Computed values

With HSE06 hybrid DFT, we obtain for molybdenum incorporated on the tin sublattice (MoSn) in rutile tin dioxide (charge 0, spin 1, about C2h symmetry, nucleus: Sn with 6 O at 2.06 to 2.08 Å, 3.2 Å from the atom with the most spin, mean of 2 alike) (remark: the isotropic part lacks core polarization) a ¹¹⁹Sn isotropic hyperfine parameter of -380 MHz and an anisotropic ¹¹⁹Sn hyperfine coupling constant b (A∥ = a + 2b) of -4.91 MHz.